First-principles data

| Formula | Case | Theory | Remark | Result |
|---|---|---|---|---|
| anatase (TiO<sub>2</sub>) | Ni incorporated on the Ti sublattice (Ni<sub>Ti</sub>), charge -2, spin 1, about D2d symmetry, nucleus: Ni with 6 O at 2.01 to 2.09 Å, part of the defect and with the most spin | HSE06 | transition-metal guests' couplings missed their lab check; much of the isotropic part may be the PAW potential's error; the orbital term is left out, and may be large | A<sub>iso</sub>(⁶¹Ni) 70.3 MHz |
| sapphire (Al<sub>2</sub>O<sub>3</sub>) | Ni interstitial (Ni<sub>i</sub>), charge -1, spin 1/2, about C1 symmetry, nucleus: Ni with 3 O at 1.97 to 2.22 Å and 4 Al at 2.18 to 2.28 Å, part of the defect and with the most spin | PBEsol on HSE06 geometries | transition-metal guests' couplings missed their lab check; this charge is never the stable one | A<sub>iso</sub>(⁶¹Ni) -659 MHz; ⁶¹Ni anisotropic hyperfine interaction constant b (A<sub>∥</sub> = a + 2b) -9.17 MHz |